[r2SCAN+rVV10] InGaSb2(112) [P-4m2] [zincblende (110)] covered by AlSb(110) [F-43m]: work of separation (WoS) = 1.35 J m-2, minimum distance across the interface d_min = 2.66 angstrom, potential step due to the interface dipole = 0.0719 eV
[r2SCAN+rVV10] Fm-3m Ag(110) on Immm LiC(112), fit 4 (remark: this method failed a lab check: work of separation): work of separation (WoS) = 0.782 J m-2
[r2SCAN+rVV10] Fm-3m Au(111) on I4/mmm Sr2ZnN2(001), fit 3 (remark: this method failed a lab check: work of separation): work of separation (WoS) = 1.17 J m-2
[r2SCAN+rVV10] GaAs(100) [F-43m] covered by HfSe3(101) [P21/m]: work of separation (WoS) = 0.351 J m-2, minimum distance across the interface d_min = 2.43 angstrom, potential step due to the interface dipole = 0.692 eV
[r2SCAN+rVV10] Sr3V2O8(0001) [R-3m] covered by Ga2O3(01-12) [R-3c]: work of separation (WoS) = 1.22 J m-2, minimum distance across the interface d_min = 1.94 angstrom, potential step due to the interface dipole = 3.19 eV
[r2SCAN+rVV10] PbSe(111) [Fm-3m] covered by MoSe2(0001) [P63/mmc]: work of separation (WoS) = 0.272 J m-2, minimum distance across the interface d_min = 3.31 angstrom, potential step due to the interface dipole = 0.172 eV
[r2SCAN+rVV10] CuGaSe2(103) [I-42d] covered by Ag2ZnSnS4(103) [I-42m]: work of separation (WoS) = 1.31 J m-2, minimum distance across the interface d_min = 2.25 angstrom, potential step due to the interface dipole = -0.0621 eV
[r2SCAN+rVV10] Im-3m Fe(111) on P42/nmc HfO2(101), fit 2 (remark: this method failed a lab check: work of separation): work of separation (WoS) = 1.43 J m-2
[r2SCAN+rVV10] Cs2O(0001) [R-3m] covered by V2O5(001) [P21/m]: work of separation (WoS) = 1.05 J m-2, minimum distance across the interface d_min = 2.85 angstrom, potential step due to the interface dipole = 5.36 eV
[r2SCAN+rVV10] MoSe2(0001) [P63/mmc] covered by GaSe(0001) [P-6m2]: work of separation (WoS) = 0.255 J m-2, minimum distance across the interface d_min = 3.66 angstrom, potential step due to the interface dipole = -0.0339 eV
[r2SCAN+rVV10] HgI2 (2L): reversible work of separation per unit interface area = 0.212 J m-2, interlayer sliding stiffness = 14.6 GPa/nm, vertical separation Δz from the lower layer's top atom to the upper layer's bottom atom = 2.76 angstrom
[r2SCAN+rVV10] InGaAs2(100) [P-4m2] [zincblende (110)] covered by Ir3Ge7(110) [Im-3m] (remark: this method failed a lab check: work of separation): work of separation (WoS) = 1.53 J m-2
[r2SCAN+rVV10] Bi2Te3(0001) [R-3m] covered by MgBe2N2(0001) [P-3m1]: work of separation (WoS) = 0.329 J m-2, minimum distance across the interface d_min = 3.00 angstrom, potential step due to the interface dipole = -0.0689 eV
[r2SCAN+rVV10] La2Zr2O7(110) [Fd-3m] covered by IrP3(110) [Im-3]: work of separation (WoS) = 1.02 J m-2, minimum distance across the interface d_min = 2.05 angstrom, potential step due to the interface dipole = 1.08 eV
[r2SCAN+rVV10] P-3m1 HfTe2(0001) on P63/mmc Hf3Al3C5(0001), fit 2: work of separation (WoS) = 1.36 J m-2, minimum distance across the interface d_min = 2.76 angstrom, contact potential difference = 1.47 eV
[r2SCAN+rVV10] Cs2Se3(010) [Cmc21] covered by ZrO2(001) [P42/nmc]: work of separation (WoS) = 0.463 J m-2, minimum distance across the interface d_min = 3.00 angstrom, potential step due to the interface dipole = 2.61 eV
[r2SCAN+rVV10] GeS2(001) [P21/c] covered by Ge(111) [Fd-3m]: work of separation (WoS) = 0.270 J m-2, minimum distance across the interface d_min = 2.64 angstrom, potential step due to the interface dipole = -0.133 eV
[r2SCAN+rVV10] Pm-3m ScPd3(100) on F-43m BN(100) (remark: this method failed a lab check: work of separation): work of separation (WoS) = 3.16 J m-2
[r2SCAN+rVV10] GaAs(100) [F-43m] covered by BaMoO4(001) [I41/a]: work of separation (WoS) = 0.757 J m-2, minimum distance across the interface d_min = 2.11 angstrom, potential step due to the interface dipole = -1.49 eV
[r2SCAN+rVV10] Au(001) on GaPO4(01−12) (berlinite structure) (remark: this method failed a lab check: a work of adhesion's change between two substrates): interfacial cleavage energy = 0.530 J m-2, work of adhesion (lesser of the work of separation and twice the metal surface energy) = 0.534 J m-2, Young contact angle θY = 128 °
[r2SCAN+rVV10] Ca2Ge(100) [Pnma] covered by Ag(111) [Fm-3m] (remark: this method failed a lab check: work of separation): work of separation (WoS) = 1.16 J m-2
[r2SCAN+rVV10] Fe3Al(100) [Fm-3m] covered by YSi2(001) [I41/amd], lattice match 3: work of separation (WoS) = 3.49 J m-2, minimum distance across the interface d_min = 2.30 angstrom, contact potential difference = 0.544 eV
[r2SCAN+rVV10] Pnnm In4Te3(100) on R-3m La2GeI2(0001): work of separation (WoS) = 0.287 J m-2, minimum distance across the interface d_min = 3.14 angstrom, potential step due to the interface dipole = -0.185 eV
[r2SCAN+rVV10] SnSe2(0001) [P-3m1] covered by Pt(111) [Fm-3m] (remark: this method failed a lab check: work of separation): work of separation (WoS) = 1.62 J m-2
[r2SCAN+rVV10] BaSnO3(100) [Pm-3m] covered by CuI(110) [F-43m], lattice match 3: work of separation (WoS) = 0.589 J m-2, minimum distance across the interface d_min = 2.00 angstrom, potential step due to the interface dipole = 0.977 eV
[r2SCAN+rVV10] P31c Ge3N4(10-10) on Pnma BaH2(100): work of separation (WoS) = 1.75 J m-2, minimum distance across the interface d_min = 1.52 angstrom, potential step due to the interface dipole = 0.829 eV
[r2SCAN+rVV10] Im-3m Li(111) on I4/mcm Pt3Ge(101): work of separation (WoS) = 2.79 J m-2, minimum distance across the interface d_min = 2.39 angstrom, contact potential difference = -2.48 eV
[r2SCAN+rVV10] Pm-3n V3Sn(110) on I23 Bi12GeO20(110) (remark: this method failed a lab check: work of separation): work of separation (WoS) = 3.86 J m-2
[r2SCAN+rVV10] BaSnO3(110) [Pm-3m] covered by ThS2(011) [Pnma], lattice match 2: work of separation (WoS) = 1.94 J m-2, minimum distance across the interface d_min = 2.13 angstrom, potential step due to the interface dipole = 0.565 eV
[r2SCAN+rVV10] Fm-3m Au(100) on Cmce Ba2PdF6(100) (remark: this method failed a lab check: work of separation): work of separation (WoS) = 0.483 J m-2
[r2SCAN+rVV10] Cu(001)/CaTiO3(001) (remark: this method failed a lab check: a work of adhesion's change between two substrates): interfacial cleavage energy = 1.01 J m-2, work of adhesion (lesser of the work of separation and twice the metal surface energy) = 1.01 J m-2, Young contact angle θY = 120 °
[r2SCAN+rVV10] KPrO2(10-14) [R-3m] covered by MoO3(100) [Pnma]: work of separation (WoS) = 0.667 J m-2, minimum distance across the interface d_min = 2.75 angstrom, potential step due to the interface dipole = 2.67 eV